## Ru3Rh3Co(11-20) slab (space group R3m), 5.3 Å slab
SOGGA results
remark: doubtful: it includes the strain energy of another functional's geometry
surface energy σ: 3.17 J/m^2